YNiO3 (yttrium nickelate) [Pnma] | DFT-r2SCAN | ΔEf -2.52 eV atom⁻¹
YNiGa3 [Pnma] | DFT-r2SCAN | ΔEf -0.62 eV atom⁻¹
CaSbO3 [R3] | DFT-r2SCAN | ΔEf -2.20 eV atom⁻¹
B1 beryllium telluride | DFT-HSE06 | ΔEf 0.09 eV atom⁻¹
Y3In [P63/mmc] | DFT-r2SCAN | ΔEf -0.35 eV atom⁻¹
Ag3BiTe4 [C2/m] | r2SCAN+rVV10 | ΔEf -0.09 eV atom⁻¹
Zn8Fe4SbO4(PO4)7 [P1] | r2SCAN+U | ΔEf -2.09 eV atom⁻¹
LiPr2Ir2 [Immm] | DFT-r2SCAN | ΔEf -0.57 eV atom⁻¹